Computed values

- La8Rh3Ir2 (C2/m): DFT (r2SCAN) magnetic moment 0.0 μB per atom
- Ra4YIr3O12 (R-3m, no. 166): DFT (r2SCAN) magnetic moment 0.0 μB per atom